{"formula": "SiH2OH* on Ru(0001)", "xc": "rev-vdW-DF2", "remark": "this method missed its lab check; a bond is so stretched that an adsorbate may be little more than its pieces; some starts fell apart, so it may be short-lived", "formation energy (gas-phase references: H2O, SiH4, H2) [eV]": -3.28}